Calculated properties

tetragonal MgBeSn2P4 [I-4], temperature: 600, bands: hse06, doping: 19 by r2SCAN's bands fitted to HSE06's (with spin-orbit coupling) -> band gap of the bands used, in HSE06 with spin-orbit coupling, negative for an overlap 1.86 eV